- NiOsAl4B4 [P4/m]: PET-OMat-S (machine-learned potential) cell volume per atom 10.2 Å³ per atom